Calculated properties

1. Al$_{2}$Ni (space group Fm-3m): HSE12+SOC (remark: without LO-TO splitting) top zone-centre optical mode 317 1/cm
2. AgNi$_{5}$ (space group P4/mmm): PET-OMat-S (machine-learned potential) Voigt–Reuss–Hill shear modulus 68.05 GPa, E$_{Hill}$ 180.5 GPa, C$_{11}$ 282.5 GPa, C$_{12}$ 95.59 GPa, C$_{13}$ 148.0 GPa, C$_{33}$ 208.9 GPa
3. solid hydrogen peroxide (HO) (space group P41212), +0.8% biaxial strain in the (110) plane: HSE06+D3 (remark: without LO-TO splitting) top zone-centre optical mode 3432 1/cm
4. TaCuCo4 (space group F-43m): EAM (force field) lowest Γ-point phonon frequency excluding acoustic modes (imaginary reported as negative) -45.88 1/cm